First-principles data

With r2SCAN+U, we obtain for GeMg2O12Pb3V2 (I4_1/acd) (temperature: 300) a phonon thermal conductivity in the c direction at 300 K from the BTE with r2SCAN+U force constants of 1.02 W m⁻¹ K⁻¹.
With r2SCAN+U, we obtain for Cu2MgTiO4 (C2/m) (temperature: 300) a phonon thermal conductivity in the c direction at 300 K from the BTE with r2SCAN+U force constants of 6.26 W m⁻¹ K⁻¹.